Relaxed structures from a DFT study of an ordered monolayer of the phosphonic acid C11H23O3P (R-PO(OH)2 → RPO3H* + ½ H2, R = undec-10-enyl) on bare NiAl(110)

They can include metastable forms, forms that only their symmetry keeps from distorting, and reference structures, such as a clean host or a free molecule. Many lattices were held, and may come from another functional. Learned potentials proposed many of the starting structures, and made any amorphous part.

A slab (8 Al, 11 C, 22 H, 8 Ni, 3 O and 1 P atoms), relaxed in rev-vdW-DF2 with the first 8 atoms held:
53
Lattice="-2.8575 4.0411 0 -2.8575 -4.0411 0 0 0 42" pbc="T T F"
Ni -2.857 -2.02 1
Al -4.286 0 1
Al -1.429 0 1
Ni -2.857 2.021 1
Al -1.429 -2.021 3.021
Ni -2.857 0 3.021
Ni 0 0 3.021
Al -1.429 2.021 3.021
Al -4.286 -0.001 5.011
Al -1.426 0 5.022
Ni -2.857 -2.021 5.054
Ni -2.859 2.019 5.111
Ni -5.699 0.007 6.895
Ni -2.864 -0.005 6.893
Al -4.26 -2.022 7.386
Al -1.439 -2.013 7.396
O -1.555 1.983 9.264
O -4.126 2.069 9.3
H -2.603 -0.474 9.943
P -2.835 1.727 10.076
O -2.847 0.223 10.606
H -2.725 3.738 11.256
C -2.807 2.686 11.589
H -3.573 -1.767 11.981
H -3.794 2.58 12.075
C -1.664 2.324 12.545
H -1.838 1.317 12.966
H -4.271 0.316 13.224
C -4.383 -0.691 13.669
H -2.267 -0.975 14.005
H -2.463 3.379 14.26
C -3.203 -0.964 14.6
H -3.297 -1.979 15.036
H -3.004 1.081 15.285
C -3.078 0.066 15.723
H -0.95 -0.151 16.055
H -4.01 0.064 16.322
C -1.885 -0.177 16.648
H -1.948 -1.2 17.068
H -1.745 1.86 17.381
C -1.791 0.832 17.793
H -2.509 -3.32 18.139
H -2.72 0.789 18.396
C -0.591 0.59 18.709
H -0.599 -0.464 19.048
H -3.391 -1.471 19.627
C -3.438 -2.532 19.937
H -1.552 1.388 20.46
C -2.324 -2.837 20.895
H -5.017 0.14 21.113
H -1.693 -0.857 21.324
C -1.555 -1.928 21.5
H -3.635 1.826 22.213

A slab (8 Al, 11 C, 22 H, 8 Ni, 3 O and 1 P atoms), relaxed in rev-vdW-DF2 with the first 8 atoms held:
53
Lattice="-2.8575 4.0411 0 -2.8575 -4.0411 0 0 0 42" pbc="T T F"
Ni -2.857 -2.02 1
Al -4.286 0 1
Al -1.429 0 1
Ni -2.857 2.021 1
Al -1.429 -2.021 3.021
Ni -2.857 0 3.021
Ni 0 0 3.021
Al -1.429 2.021 3.021
Al -4.288 0.001 5.018
Al -1.428 0.001 5.009
Ni -2.858 -2.019 5.055
Ni -2.858 2.021 5.113
Ni -2.849 0 6.887
Ni -0.012 0.014 6.889
Al -4.269 -2.005 7.385
Al -1.451 -2.015 7.373
O -4.144 1.997 9.249
O -1.575 2.072 9.288
H -3.116 -0.48 9.907
P -2.868 1.722 10.059
O -2.862 0.213 10.57
H -2.907 3.716 11.28
C -2.888 2.654 11.589
H -2.151 -1.633 11.925
H -1.921 2.484 12.098
C -1.217 -1.71 12.505
H -4 1.288 12.858
H -1.173 0.284 13.343
C -1.286 -0.759 13.701
H -3.43 -0.565 13.827
H -3.285 3.094 14.375
C -2.593 -0.871 14.485
H -2.786 -1.93 14.747
H -2.288 1.009 15.511
C -2.607 -0.024 15.757
H -4.704 0.493 15.754
C -3.973 0.025 16.44
H -1.85 -0.414 16.465
H -4.338 -1.007 16.611
H -3.546 1.793 17.616
H -3.158 -2.56 17.705
C -3.969 0.78 17.769
C -2.505 -3.139 18.385
H -0.108 -0.102 18.46
H -3.289 0.274 18.481
H -2.022 -1.496 19.71
H -1.71 2.36 19.75
C -2.508 -2.49 19.777
C -3.894 -2.333 20.325
H -4.755 0.944 20.469
C -1.506 1.097 21.416
H -2.535 1.237 21.756
H -0.873 0.436 22.015

A slab (8 Al, 11 C, 22 H, 8 Ni, 3 O and 1 P atoms), relaxed in rev-vdW-DF2 with the first 8 atoms held:
53
Lattice="-2.8575 4.0411 0 -2.8575 -4.0411 0 0 0 42" pbc="T T F"
Ni -2.857 -2.02 1
Al -4.286 0 1
Al -1.429 0 1
Ni -2.857 2.021 1
Al -1.429 -2.021 3.021
Ni -2.857 0 3.021
Ni 0 0 3.021
Al -1.429 2.021 3.021
Al -4.287 -0.002 5.014
Al -1.427 -0.003 5.014
Ni -2.856 -2.023 5.113
Ni -2.857 2.017 5.055
Ni -2.856 -0.004 6.89
Ni -2.856 4.025 6.893
Al -4.265 2.011 7.396
Al -1.447 2.005 7.369
O -4.141 -1.999 9.239
O -1.573 -2.059 9.311
H -3.195 0.487 9.919
P -2.879 -1.712 10.066
O -2.895 -0.203 10.568
H -2.908 -3.702 11.27
C -2.938 -2.646 11.595
H -2.152 2.041 11.778
H -2.006 -2.457 12.159
C -1.338 1.69 12.438
H -1.706 0.74 12.86
H -3.641 -0.386 13.184
C -4 -1.354 13.579
H -3.205 3.32 13.658
H -3.216 -1.724 14.268
C -2.452 2.886 14.343
H -2.853 1.894 14.632
H -4.785 0.703 15.335
C -5.206 -0.288 15.596
H -1.538 0.409 15.587
H -4.489 -0.746 16.305
C -0.847 -0.109 16.279
H -1.294 -1.108 16.454
H -3.192 -2.4 17.456
C -0.794 0.644 17.607
H -2.822 1.407 17.561
C -2.179 0.807 18.234
H -2.666 -0.185 18.306
H -0.127 0.111 18.311
H -1.346 -1.748 19.648
H -4.519 -1.607 19.571
C -2.158 1.445 19.631
C -3.54 1.606 20.192
H -1.549 0.823 20.311
C -4.018 0.946 21.251
H -2.187 -2.96 21.599
H -3.393 0.247 21.815

A slab (20 Al, 22 C, 44 H, 20 Ni, 6 O and 2 P atoms), relaxed in rev-vdW-DF2 with the first 20 atoms held:
114
Lattice="-8.5724 8.0821 0 -2.8575 -4.0411 0 0 0 42" pbc="T T F"
Ni -2.857 -2.02 1
Al -4.286 0 1
Al -1.429 0 1
Ni -8.572 2.021 1
Ni -5.715 2.021 1
Ni -2.858 2.021 1
Al -10.001 4.041 1
Al -7.144 4.041 1
Al -4.286 4.041 1
Ni -8.572 6.062 1
Al -4.286 -2.021 3.021
Al -1.429 -2.021 3.021
Ni -5.715 0 3.021
Ni -2.857 0 3.021
Ni 0 0 3.021
Al -7.144 2.021 3.021
Al -4.286 2.021 3.021
Ni -8.572 4.041 3.021
Ni -5.715 4.041 3.021
Al -7.144 6.062 3.021
Ni -2.861 -2.02 5.04
Al -7.146 0.003 5.014
Al -1.434 0 5.014
Ni -8.586 2.019 5.035
Ni -5.694 2.02 5.022
Al -10.004 4.045 5.049
Al -7.135 4.037 5.023
Al -4.287 -0.005 5.054
Ni -2.856 2.02 5.143
Ni -8.581 6.063 5.132
Ni -5.759 -0.015 6.915
Ni -2.822 -0.018 6.92
Ni -0.046 0.013 6.914
Ni -5.694 4.032 6.923
Ni -8.538 4.051 6.905
Al -7.134 2.022 7.154
Al -7.09 6.081 7.319
Al -4.269 -2.012 7.426
Al -4.344 1.981 7.403
Al -1.449 -2.042 7.453
O -7.193 6.108 9.17
O -4.507 -1.906 9.291
O -4.217 1.966 9.309
O -9.754 5.907 9.372
H -5.422 0.518 9.97
H -10.952 4.424 10.027
P -2.941 2.376 10.088
P -8.422 6.275 10.071
O -5.858 -0.146 10.569
O -8.453 7.766 10.637
H -8.354 4.216 11.198
H -2.974 0.372 11.275
H -6.033 5.285 11.308
C -8.185 5.257 11.532
C -2.909 1.426 11.606
H -3.624 -2.423 11.763
C -6.773 5.417 12.117
H -3.83 1.644 12.178
H -8.97 5.498 12.271
C -4.497 -2.398 12.436
H -9.506 2.407 12.497
H -4.513 -1.395 12.897
H -7.188 0.383 12.914
H -6.625 3.391 12.86
H -1.666 -0.425 13.057
C -6.468 4.42 13.238
H -10.771 4.391 13.271
C -1.462 0.566 13.508
C -5.036 4.558 13.757
C -2.91 -3.482 14.094
H -7.737 1.551 14.124
H -7.184 4.559 14.072
H -2.213 0.699 14.312
H -2.656 -2.472 14.47
H -4.831 2.538 14.515
H -5.407 -0.446 14.555
H -9.173 3.25 14.835
C -4.688 3.576 14.876
H -8.718 6.614 14.851
C -8.416 7.619 15.21
C -6.115 -0.301 15.393
H -5.967 0.744 15.729
C -9.822 3.532 15.686
H -5.398 3.707 15.717
H -9.503 4.552 15.977
H -3.641 -1.411 16.103
H -0.511 -0.23 16.062
H -3.105 1.746 16.221
H -7.449 2.4 16.446
C -5.754 -1.254 16.532
H -6.973 5.586 16.547
C -9.563 2.576 16.85
C -4.29 -1.143 16.959
H -4.049 -0.093 17.205
C -8.106 2.614 17.311
H -3.552 2.984 17.402
H -1.83 -2.429 17.633
H -7.853 3.64 17.64
H -7.372 6.875 17.697
H -5.642 1.39 17.946
H -1.423 0.982 17.971
H -5.229 4.654 18.135
C -3.935 -2.024 18.166
C -2.462 -2.033 18.441
C -7.779 1.632 18.445
C -6.317 1.633 18.778
H -4.484 -1.671 19.058
H -8.372 1.878 19.344
C -1.874 -1.577 19.551
H -9.361 6.49 19.675
C -5.786 1.929 19.967
H -4.706 1.927 20.128
H -2.461 -1.167 20.378
H -6.415 2.185 20.825

A slab (20 Al, 22 C, 44 H, 20 Ni, 6 O and 2 P atoms), relaxed in rev-vdW-DF2 with the first 20 atoms held:
114
Lattice="-8.5724 8.0821 0 -2.8575 -4.0411 0 0 0 42" pbc="T T F"
Ni -2.857 -2.02 1
Al -4.286 0 1
Al -1.429 0 1
Ni -8.572 2.021 1
Ni -5.715 2.021 1
Ni -2.858 2.021 1
Al -10.001 4.041 1
Al -7.144 4.041 1
Al -4.286 4.041 1
Ni -8.572 6.062 1
Al -4.286 -2.021 3.021
Al -1.429 -2.021 3.021
Ni -5.715 0 3.021
Ni -2.857 0 3.021
Ni 0 0 3.021
Al -7.144 2.021 3.021
Al -4.286 2.021 3.021
Ni -8.572 4.041 3.021
Ni -5.715 4.041 3.021
Al -7.144 6.062 3.021
Ni -2.842 -2.014 5.044
Al -1.402 0.006 5.02
Ni -8.594 2.01 5.037
Ni -5.711 2.016 5.03
Al -9.992 4.045 5.017
Al -7.145 4.029 5.046
Al -4.303 4.039 5.009
Al -4.301 -0.008 5.053
Ni -2.866 2.012 5.147
Ni -8.563 6.056 5.127
Ni -5.802 -0.018 6.91
Ni -2.805 -0.008 6.877
Ni -8.605 4.033 6.928
Ni -5.694 4.018 6.94
Ni -11.377 4.052 6.913
Al -7.16 2.029 7.172
Al -4.239 -2 7.333
Al -1.423 -1.996 7.423
Al -4.352 1.963 7.398
Al -7.103 6.03 7.398
O -4.427 -1.945 9.188
O -4.117 1.776 9.238
O -7.27 6.003 9.299
O -9.813 6.248 9.359
H -9.076 3.572 9.665
H -2.216 -0.448 10.03
P -2.797 1.703 10.028
P -8.56 5.704 10.097
O -8.732 4.155 10.394
O -2.574 0.257 10.644
H -5.833 -0.238 10.99
C -5.789 -1.245 11.446
H -7.504 7.053 11.729
C -8.41 6.425 11.753
H -3.698 -1.593 11.913
H -0.698 -0.974 11.867
H -3.911 2.615 11.924
H -6.937 4.006 12.099
C -4.632 -1.365 12.454
H -4.466 -0.38 12.924
H -9.241 4.768 12.883
C -8.36 5.432 12.926
C -7.094 4.574 13.033
H -2.371 0.69 13.073
H -6.21 5.23 13.157
C -2.015 1.627 13.538
H -5.842 2.071 13.503
H -2.81 -3.019 13.653
H -8.468 6.018 13.857
H -8.116 2.998 14.099
H -2.825 1.969 14.21
C -7.199 3.61 14.218
C -3.615 -2.713 14.351
C -6.003 2.677 14.417
H -5.084 3.282 14.55
H -3.255 -1.789 14.842
H -1.419 -0.647 14.896
H -7.349 4.196 15.146
H -4.58 0.343 15.244
H -10.328 3.627 15.304
C -0.959 0.23 15.393
H -7.003 1.038 15.42
C -6.188 1.758 15.63
C -4.93 1.004 16.061
C -11.097 3.828 16.078
H -1.69 0.564 16.152
H -4.116 1.737 16.23
H -8.851 5.817 16.312
H -6.538 2.364 16.487
H -9.21 1.967 16.702
H -10.694 4.656 16.691
C -8.408 6.616 16.938
H -3.376 -1.091 17.157
H -5.859 -0.625 17.155
C -5.134 0.19 17.341
C -7.091 6.11 17.523
H -7.758 4.067 17.562
H -5.19 4.072 17.738
H -9.137 6.805 17.75
C -3.834 -0.41 17.898
H -3.114 0.419 18.061
H -5.589 0.84 18.112
H -9.528 2.815 18.221
C -7.22 4.759 18.239
C -5.889 4.163 18.581
H -3.244 -3.023 18.658
H -7.845 4.858 19.146
C -4.041 -1.132 19.194
C -3.716 -2.407 19.43
C -5.494 3.752 19.788
H -4.499 3.329 19.949
H -4.511 -0.545 19.995
H -3.897 -2.881 20.396
H -6.149 3.826 20.661

A slab (20 Al, 22 C, 44 H, 20 Ni, 6 O and 2 P atoms), relaxed in rev-vdW-DF2 with the first 20 atoms held:
114
Lattice="2.8575 8.0821 0 -5.7149 4.0411 0 0 0 42" pbc="T T F"
Ni -2.857 2.021 1
Ni 0 2.021 1
Al -4.286 4.041 1
Al -1.429 4.041 1
Al 1.429 4.041 1
Ni -2.857 6.062 1
Ni 0 6.062 1
Al -1.429 8.082 1
Al 1.429 8.082 1
Ni -2.858 10.103 1
Ni 0 0 3.021
Al -1.429 2.021 3.021
Ni -2.857 4.041 3.021
Ni 0 4.041 3.021
Al -4.286 6.062 3.021
Al -1.429 6.062 3.021
Al 1.429 6.062 3.021
Ni -2.857 8.082 3.021
Ni 0 8.082 3.021
Al -1.429 10.103 3.021
Ni -2.831 2.004 5.024
Al -4.251 4.034 4.997
Al -1.412 4.042 5.033
Al 1.417 4.046 5.033
Al -1.471 8.09 4.997
Ni -2.885 10.12 5.026
Ni 0.013 2.017 5.111
Ni -2.86 6.062 5.147
Ni -0.007 6.071 5.093
Al 1.432 8.083 5.057
Ni -2.817 4.006 6.924
Ni -5.606 4.055 6.861
Ni -2.903 8.132 6.931
Ni -0.11 8.061 6.853
Ni 0.01 4.06 6.961
Al -1.425 10.104 7.137
Al -1.448 2 7.354
Al -4.296 6.09 7.391
Al -1.428 6.054 7.364
Al 1.451 6.107 7.455
O -1.491 1.369 9.114
O 1.565 6.845 9.196
O -4.159 5.917 9.258
O -1.617 6.159 9.28
H -2.599 3.529 9.502
P 1.206 8.153 9.934
P -2.868 5.625 10.031
H -0.834 7.374 9.97
O -2.705 4.07 10.335
O -0.281 8.056 10.475
H -3.227 8.422 10.925
H -5.309 4.326 11.021
H 0.995 3.511 11.267
C 2.228 8.35 11.403
H -1.149 2.373 11.484
C -3.695 7.721 11.64
C -2.95 6.378 11.655
H -1.916 6.484 12.027
H 2.126 7.443 12.024
C -0.96 1.55 12.194
H -3.46 5.664 12.326
H 0.68 5.955 12.468
H -0.13 9.005 12.686
H -0.065 1.85 12.769
H -3.015 3.35 12.776
C -3.742 8.34 13.043
H -0.155 4.58 13.187
H -2.807 8.902 13.232
C 0.718 9.518 13.172
C 0.758 5.198 13.273
C -2.593 2.817 13.648
H -3.765 7.534 13.803
H -1.71 3.406 13.963
H 1.017 8.89 14.033
H -4.822 4.484 14.115
H -0.902 7.184 14.236
C 0.788 5.885 14.638
H 1.585 6.655 14.643
H -1.567 10.198 14.594
C -3.607 2.835 14.794
C -4.19 4.237 14.99
H -3.36 4.971 14.978
C -0.543 6.517 15.043
H -1.302 5.718 15.146
H 1.081 5.145 15.409
H -0.583 2.019 15.617
H -3.119 2.502 15.73
H -2.257 8.47 16.01
H -4.702 6.59 16.159
H 0.247 8.149 16.224
C -4.993 4.451 16.273
C -0.462 7.308 16.349
H 2.739 7.775 16.323
C 0.191 1.841 16.388
C -1.811 7.854 16.814
H -2.513 7.016 16.985
H -4.346 4.23 17.141
H -0.037 6.666 17.145
H -0.138 4.353 17.458
C -0.371 2.186 17.773
H -3.477 9.97 17.797
C -0.833 3.609 17.868
H -0.975 9.509 17.908
H -1.192 1.497 18.046
C -1.701 8.693 18.095
C -1.975 4.029 18.42
H 0.433 2.023 18.518
H -2.229 5.092 18.472
C -3.013 9.282 18.517
H -2.69 3.33 18.864
H -1.284 8.077 18.913
C -3.645 9.017 19.662
H 1.103 5.421 19.903
H -3.215 8.34 20.407

A slab (20 Al, 22 C, 44 H, 20 Ni, 6 O and 2 P atoms), relaxed in rev-vdW-DF2 with the first 20 atoms held:
114
Lattice="2.8575 8.0821 0 -5.7149 4.0411 0 0 0 42" pbc="T T F"
Ni -2.857 2.021 1
Ni 0 2.021 1
Al -4.286 4.041 1
Al -1.429 4.041 1
Al 1.429 4.041 1
Ni -2.857 6.062 1
Ni 0 6.062 1
Al -1.429 8.082 1
Al 1.429 8.082 1
Ni -2.858 10.103 1
Ni 0 0 3.021
Al -1.429 2.021 3.021
Ni -2.857 4.041 3.021
Ni 0 4.041 3.021
Al -4.286 6.062 3.021
Al -1.429 6.062 3.021
Al 1.429 6.062 3.021
Ni -2.857 8.082 3.021
Ni 0 8.082 3.021
Al -1.429 10.103 3.021
Al -4.297 4.032 5.003
Al -1.425 4.037 5.031
Ni -2.878 6.054 5.04
Al -4.282 8.084 4.993
Al -1.414 8.076 5.047
Ni -2.868 10.1 4.996
Ni 0.005 2.016 5.126
Ni 0.028 6.078 5.099
Al 1.415 8.079 5.084
Ni 0.01 10.088 5.101
Ni -5.688 4.038 6.93
Ni -2.9 4.006 6.906
Ni 0.075 4.071 6.891
Ni -2.908 8.089 6.895
Ni -0.031 8.089 7.031
Al -1.461 5.987 7.134
Al -1.498 10.121 7.16
Al -1.402 2.075 7.342
Al -4.233 6.058 7.371
Al 1.474 6.04 7.542
O -0.335 8.39 9.059
O -1.085 2.191 9.179
O -4.24 6.116 9.318
O -1.427 6.069 9.457
O 1.057 6.253 9.454
H -2.369 6.351 9.635
P -0.186 7.089 9.818
H -2.954 11.814 9.909
P 0.129 1.866 10.05
O 0.03 0.37 10.622
H -1.753 3.967 11.105
H -1.454 9.237 11.134
H 0.675 3.761 11.346
C 0.052 2.869 11.539
C -0.326 7.447 11.58
H -2.467 7.864 11.584
C -1.52 8.384 11.833
H -2.057 2.419 11.887
C -1.381 3.293 11.897
H 0.625 7.93 11.867
H -0.405 6.503 12.147
H 0.527 2.298 12.356
H -2.78 5.585 12.708
H -2.683 10.694 12.688
H -3.717 9.363 13.217
C -1.447 3.982 13.262
H -3.611 4.14 13.292
C -1.6 8.914 13.264
H -0.577 4.66 13.379
C -2.766 9.888 13.443
C -2.73 4.785 13.475
H -0.651 9.427 13.517
H -1.692 8.076 13.982
H -1.338 3.227 14.065
H -3.964 7.153 14.312
H 1.792 8.25 14.252
H -4.949 5.78 14.84
H 0.751 6.916 14.762
C -2.848 10.503 14.839
C -2.816 5.406 14.869
C 1.7 7.437 15.001
H -1.884 5.971 15.073
C -4.014 6.335 15.058
H -1.899 11.027 15.066
H -2.845 4.603 15.631
H -2.933 9.701 15.599
H -2.383 1.733 15.883
H 0.502 4.663 15.882
H -0.527 8.433 16.34
H -0.509 3.324 16.438
C 1.604 8.036 16.404
C -4.097 6.94 16.459
H -0.319 0.502 16.637
C 0.44 3.856 16.639
C 0.408 8.969 16.595
H -3.154 7.477 16.683
H 1.548 7.215 17.143
H -4.165 6.126 17.207
H -0.757 6.29 17.484
H -3.732 3.249 17.596
C 0.385 4.481 18.041
C 0.302 9.509 18.029
H 1.35 4.994 18.226
C -0.741 5.456 18.201
C -0.864 10.429 18.225
H -1.618 1.967 18.268
H 0.232 8.663 18.738
H 0.302 3.685 18.804
C -1.711 5.373 19.115
C -1.865 10.225 19.086
H -2.508 6.118 19.173
H -2.69 10.933 19.186
H -1.885 9.345 19.736
H -1.744 4.557 19.843
